{"formula": "Pb2Cu(OH)2Cl3", "sg": "I41/acd", "xc": "r2SCAN+rVV10 shifted to the HSE06 gap", "direct absorption edge (α = 1 μm⁻¹) [eV]": 3.45, "computed excess of the optical onset over the energy gap [eV]": 0.19, "direct absorption edge (α = 10 μm⁻¹) [eV]": 4.41, "linear absorption coefficient (direct transitions, 589 nm) [per μm]": 0.00, "ideal PCE at 0.5 μm absorber thickness (direct transitions only) [%]": 1.5}
{"formula": "F6 K3 N1 O3 Si1", "sg": "No. 194", "xc": "r2SCAN shifted to the HSE06 gap", "direct absorption edge (α = 1 μm⁻¹) [eV]": 7.03, "computed excess of the optical onset over the energy gap [eV]": 1.45, "direct absorption edge (α = 10 μm⁻¹) [eV]": 7.06, "linear absorption coefficient (direct transitions, 589 nm) [per μm]": 0.00, "ideal PCE at 0.5 μm absorber thickness (direct transitions only) [%]": 0.0}
{"formula": "C7H15ClN2O", "sg": "P21", "xc": "r2SCAN+rVV10 shifted to the HSE06 gap", "direct absorption edge (α = 1 μm⁻¹) [eV]": 6.79, "computed excess of the optical onset over the energy gap [eV]": 0.10, "direct absorption edge (α = 10 μm⁻¹) [eV]": 6.88, "linear absorption coefficient (direct transitions, 589 nm) [per μm]": 0.00, "ideal PCE at 0.5 μm absorber thickness (direct transitions only) [%]": 0.0}
{"formula": "Cl5 K2 Rb1 Tl2", "sg": "No. 71", "xc": "r2SCAN+rVV10 shifted to the HSE06 gap", "direct absorption edge (α = 1 μm⁻¹) [eV]": 4.30, "computed excess of the optical onset over the energy gap [eV]": 0.00, "direct absorption edge (α = 10 μm⁻¹) [eV]": 4.66, "linear absorption coefficient (direct transitions, 589 nm) [per μm]": 0.00, "ideal PCE at 0.5 μm absorber thickness (direct transitions only) [%]": 0.0}